With r2SCAN+rVV10, we obtain for a single Ru adatom on Ru(0001) under 1.5% of biaxial compression (remark: functionals disagree on its spin) a distance to the nearest Ru atom (at the easiest hop's saddle) of 2.39 Å, a height above the clean surface's outermost atom (at the easiest hop's saddle) of 1.95 Å, a Bader charge (at the easiest hop's saddle) of 0.08 e and a magnitude of its Hirshfeld spin moment (at the easiest hop's saddle) of 2.13 μB.